Computed values

| formula | space group | system | method | lowest q = 0 optical phonon frequency ν_opt (minus sign if imaginary) [1/cm] |
|---|---|---|---|---|
| NaAgTlPO4 | I-4 | - | MACE-MPA-0 (machine-learned potential) | 37.18 |
| KHgCl3 | Pm-3m | - | DFT-PBEsol | -44.50 |
| Ag3Mn3VSe8 | R-3m | - | PET-OMat-S (machine-learned potential) | 28.96 |
| Al3PAs2 | P-3m1 | - | GFN1-xTB (tight binding) | 100.9 |
| TlInF₂ | Amm2 | - | optB88-vdW | 30.43 |
| LiRu₃C | Pm-3m | - | DFT-r2SCAN | -105.1 |
| Pd₆AuCu | P4/mmm | - | DFT-HSE06 | 92.13 |
| Mg3Pt2Cd2 | R-3m | - | DFT-PBEsol | 52.20 |
| CaZrN₂ | R-3m | using the SrZrN₂ cell parameters | BEEF-vdW | -95.39 |
| MoFe2Pt | I-4m2 | - | SevenNet-l3i5 (machine-learned potential) | -113.9 |
| LaNi₂Ga | P6₃/mmc | - | DFT-PBEsol | 49.47 |
| NpS | Fm-3m | (001) plane strained biaxially by +1.6% | DFT-PBEsol | 287.7 |